hexagonal Ag₆LaBa₂ (P6/mmm, #191), (101̄0) facet, 14.4 Å film | AM05 | work function Φ 2.18 eV
triclinic Ga₂Au₃Y (P1̄, #2), neutral yttrium antisite on the gold site (Y_Au) (next to 3 Au, 5 Ga and 2 Y), 24-atom cell, from the pure elements | SOGGA (remark: doubtful: it includes the strain energy of another functional's geometry) | formation enthalpy 0.06 eV
rhombohedral Al₇P₅As₂ (R3m, #160), neutral aluminum self-interstitial (Alᵢ), 56-atom cell, from the pure elements | LAK (remark: doubtful: it includes the strain energy of another functional's geometry) | formation enthalpy 4.91 eV
Pt2Ni5 (C2/m), (001) surface, 17.0 Å film | HSE06 (remark: doubtful: it includes the strain energy of another functional's geometry) | γ_surf 1.76 J/m2
Ti2TaNi2Al5 (P4/mbm), (100) surface, 12.9 Å film | PBEsol | DOS within ~0.2 eV of EF 0.572 states/eV per atom
tetragonal LaCa₄Se₅ (I4/mmm, #139), (001) facet, 14.8 Å film | HSE06 | work function Φ 2.45 eV
orthorhombic In₂Zr₃HfMg₂ (Fmmm, #69) | PET-OMat-S (machine-learned potential) | mean atomic volume 21.8 Å³/atom
triclinic Bi₅InMg₆ (P1̄, #2) | PBEsol | formation energy per atom -0.13 eV atom⁻¹
triclinic In₁₀Sc₂CN₁₁ (P1, #1) | PBEsol | max. atomic spin moment ms 0.514 Bohr magnetons
YInO3 (Pnma), (100) surface, 11.6 Å film | PBEsol | ionization energy 5.89 eV
Ag2Cu (P3m1), Au substituting for Ag (site 6 of 6), 1 in 24 | GAM (remark: doubtful: it includes the strain energy of another functional's geometry) | substitutional energy -0.21 eV
ZrTi2O6 (C2), neutral Zr vacancy, 36-atom cell, from the pure elements | r²SCAN (remark: doubtful: it includes the strain energy of another functional's geometry) | formation enthalpy 16.15 eV
orthorhombic Pb₃SeTe₂ (Immm, #71), (001) facet, 13.4 Å film | MGGAC | electron affinity χ 4.08 eV
IrFe3Ru5 (Imm2) | PBEsol | mass density 12.65 g/cc | ⟨dNN⟩ 2.590 Å | unit-cell edge length a 3.655 Å | b 7.926 Å | lattice constant c 7.838 Å | average distance between Ru and its 12 nearest neighbours 2.613 Å
tetragonal Nb₂Se (P4/nmm, #129), sheet, 1 layer | r2SCAN+D3(BJ) | cleavage energy 0.70 J/m2
orthorhombic NbTi₂B₄ (Immm, #71), neutral missing niobium atom (v_Nb), 35-atom cell | r2SCAN+rVV10 | DOS within ~0.4 eV of EF 0.367 states/eV per atom
cubic CaRa₂SeO₆ (Fm3̄m, #225), neutral missing oxygen atom (v_O), 40-atom cell, from the pure elements | LAK (remark: doubtful: it includes the strain energy of another functional's geometry) | formation enthalpy 3.34 eV
orthorhombic Cu₂MgSiS₄ (Pmn2₁, #31), arsenic dopant on a copper site (As_Cu), 1 in 8 | HSE06 | unit-cell edge length a 7.495 Å | b 6.583 Å | lattice constant c 6.329 Å | average nearest-neighbor distance at the 4-coordinate dopant site 2.560 Å | volume change per atom 2.861 %
tetragonal GaPdRh (I4mm, #107) | PBEsol | DOS within ~0.4 eV of EF 0.678 states/eV per atom
orthorhombic Al₃Ag₇ (Pmm2, #25), (110) facet, 9.4 Å film | vdW-DF3-opt2 | work function Φ 4.70 eV
Ca2Mg3Ga (R-3m), In substituting for Ga, 1 in 4 | PET-MAD-S 1.6 (machine-learned potential) | substitutional energy -0.35 eV
IrPd3Ni4Si8 (Cm), neutral Pd vacancy (next to 2 Ni, 2 Pd and 6 Si), 32-atom cell | optPBE-vdW | DOS within ~0.4 eV of EF 0.306 states/eV per atom
Ni2Cu4Al9 (P-3m1), neutral Ni interstitial, 45-atom cell | MS2 | DOS within ~0.4 eV of EF 0.233 states/eV per atom
alpha-UO₃ (P3̄m1, #164), phosphorus dopant on an oxygen site (P_O) (2-fold site), 1 in 27 | LDA+U+SOC | total magnetization of the cell 1.009 Bohr magnetons | max. atomic spin moment ms 0.277 Bohr magnetons | largest single-atom μ_orb (magnitude) 0.064 Bohr magnetons